Calculated properties

- WTeO5 (space group P21): r2SCAN calculated density 6.04 g/cm³, energy above the convex hull of competing phases 16 meV atom⁻¹, atomisation energy per atom 5.25 eV per atom
- PbAu2Ca2 (space group P4/mbm): r2SCAN calculated density 9.09 g/cm³, energy above the convex hull of competing phases -14 meV atom⁻¹, atomisation energy per atom 3.53 eV per atom, total density of states (TDOS) at EF 0.37 per eV per atom
- indium gallium zinc oxide (space group R3m): r2SCAN calculated density 6.40 g/cm³, energy above the convex hull of competing phases 22 meV atom⁻¹, atomisation energy per atom 4.46 eV per atom; vs measured: ZnInGaO4 (amorphous): density = 5.9 g/cm³ (film, X-ray reflectivity)
- SnGd2O2Cl4 (space group P-3m1): r2SCAN+rVV10 calculated density 4.93 g/cm³, energy above the convex hull of competing phases 81 meV atom⁻¹, atomisation energy per atom 5.19 eV per atom
- CaBaNI (space group R-3m): r2SCAN+rVV10 calculated density 4.99 g/cm³, energy above the convex hull of competing phases 82 meV atom⁻¹, atomisation energy per atom 4.00 eV per atom
- BeIr2LuB (space group I4mm): r2SCAN calculated density 13.92 g/cm³, atomisation energy per atom 6.49 eV per atom, total density of states (TDOS) at EF 0.117 per eV per atom
- Zr2LiS4 (space group Fd-3m): r2SCAN calculated density 3.54 g/cm³, energy above the convex hull of competing phases 1 meV atom⁻¹, atomisation energy per atom 5.34 eV per atom, total density of states (TDOS) at EF 0.53 per eV per atom
- PdLa2Sb2 (space group P-4m2): r2SCAN+rVV10 calculated density 7.00 g/cm³, atomisation energy per atom 5.02 eV per atom, total density of states (TDOS) at EF 0.124 per eV per atom
- Ca4Ga3Si5 (space group Pmm2): PBEsol calculated density 3.44 g/cm³, total density of states (TDOS) at EF 0.35 per eV per atom
- ScCuOSe (space group P4/nmm): LDA calculated density 6.09 g/cm³
- HgHf2 (space group I4/mmm): r2SCAN calculated density 14.35 g/cm³, energy above the convex hull of competing phases -37 meV atom⁻¹, atomisation energy per atom 4.56 eV per atom, total density of states (TDOS) at EF 0.70 per eV per atom
- thallium bismuth sulfide (space group P6_3/mmc): r2SCAN+rVV10 calculated density 7.43 g/cm³, energy above the convex hull of competing phases -22 meV atom⁻¹, atomisation energy per atom 3.26 eV per atom
- lithium tetrafluoroaluminate (space group F-43m): r2SCAN calculated density 1.36 g/cm³, energy above the convex hull of competing phases 128 meV atom⁻¹, atomisation energy per atom 4.97 eV per atom
- AlLiNa2F6 (space group P-1): r2SCAN+rVV10 calculated density 2.86 g/cm³, atomisation energy per atom 4.73 eV per atom
- GaRuY4 (space group P2_1/m): r2SCAN calculated density 5.81 g/cm³, energy above the convex hull of competing phases 75 meV atom⁻¹, atomisation energy per atom 4.65 eV per atom, total density of states (TDOS) at EF 0.69 per eV per atom
- KCsTeSe2 (space group Cmc2_1): r2SCAN calculated density 4.15 g/cm³, atomisation energy per atom 2.77 eV per atom
- BeMoB4 (space group P6/mmm): PBE calculated density 5.09 g/cm³, energy above the convex hull of competing phases 127 meV atom⁻¹, atomisation energy per atom 5.94 eV per atom, total density of states (TDOS) at EF 0.14 per eV per atom
- ScCsI3 (space group P6_3/mmc): vdW-DF-cx calculated density 4.81 g/cm³, energy above the convex hull of competing phases -16 meV atom⁻¹, total density of states (TDOS) at EF 0.52 per eV per atom
- Rh2MgSc (space group Fm-3m): r2SCAN calculated density 7.32 g/cm³, atomisation energy per atom 4.99 eV per atom, total density of states (TDOS) at EF 0.413 per eV per atom
- MgCa3 (space group Pm-3m): r2SCAN+rVV10 calculated density 1.65 g/cm³, energy above the convex hull of competing phases 41 meV atom⁻¹, atomisation energy per atom 2.12 eV per atom, total density of states (TDOS) at EF 1.07 per eV per atom
- strontium plumbate (space group Pm-3m): r2SCAN calculated density 7.53 g/cm³, energy above the convex hull of competing phases 127 meV atom⁻¹, atomisation energy per atom 4.43 eV per atom, total density of states (TDOS) at EF 0.07 per eV per atom; vs measured: SrPbO3 (perovskite, Pnma): density = 7.828 g/cm³ (from unit-cell volume)
- Ni2Ac2I (space group R-3m): PBE calculated density 8.01 g/cm³, energy above the convex hull of competing phases -96 meV atom⁻¹, atomisation energy per atom 4.34 eV per atom, total density of states (TDOS) at EF 0.79 per eV per atom
- ordered Rb0.5K0.5SnF3 (space group R3): LDA calculated density 4.38 g/cm³
- CdI2-type titanium dibromide: rev-vdW-DF2 calculated density 4.71 g/cm³, total density of states (TDOS) at EF 0.67 per eV per atom; vs measured: density = 4.66 g/cm³ (CdI2 type, X-ray diffraction)